When tetragonal YZn₂Ga₂ (No. 129) is calculated with GGA-PBEsol, the density of states within about 0.4 eV of the Fermi level is 0.255 states/eV per atom.